Simulation summary

1. Ba3Zn4Ge2 (C2/m, no. 12), neutral missing Ge atom, 27-atom host supercell: HSEsol+SOC (remark: doubtful: the average over energy may be far from the value at the Fermi level itself, and can even change the other way) D(E) averaged from about 0.4 eV below to about 0.4 eV above E_F 0.517 states/eV per atom
2. Sc3ZnGa2 (P-3m1, no. 164), Sn dopant on a Ga site (site 2 of 3), 1/12 substitution: DFT (PBEsol) D(E) averaged from about 0.4 eV below to about 0.4 eV above E_F 0.572 states/eV per atom